Within r2SCAN, CeSc8Ge2S8 (P2/m) (remark: the magnetic order is undecided) is found to have a largest site-resolved magnetic moment of 0.97 Bohr magnetons, a volume magnetization μ0M of 0.03 T and a magnitude of the spin polarisation of the Fermi-level density of states of 19 %. Cu3Pt2Ta2O12 (Pn-3) was studied in r2SCAN+U (remark: the magnetic order is undecided), where its largest site-resolved magnetic moment equals 0.67 Bohr magnetons, its volume magnetization μ0M equals 0.17 T and its energetic preference for ferromagnetism over the lowest-lying alternative ordering equals 0.0 meV per magnetic atom.